r2SCAN+rVV10 gives beta-CsSb [P21/c] a per-atom electron population of the occupied Cs(5p) states of 6.0, a barycentre of the filled part of the Cs 5p band referenced to the valence band edge Ev of -9.77 eV, a per-atom electron population of the occupied Sb(5s) states of 1.7, a barycentre of the filled part of the Sb 5s band referenced to the valence band edge Ev of -8.73 eV, a per-atom electron population of the occupied Sb(5p) states of 3.9 and a barycentre of the filled part of the Sb 5p band referenced to the valence band edge Ev of -1.85 eV. HSE predicts that CsNaPaBr₆ [P3̄1c, trigonal] has a theoretical band gap of 3.39 eV.